| Crystal | Symmetry | Theory | Remark | Energy of mixing ΔE_mix (reference states: Mo3Co3Ge2Si2 and Mo3Co3Sn2Si2, both in space group Pm) [meV/atom] |
|---|---|---|---|---|
| Mo3Co3SnGeSi2 | Pm | r2SCAN+rVV10 | doubtful: the cell and its end members may not have kept one structure | 27.35 |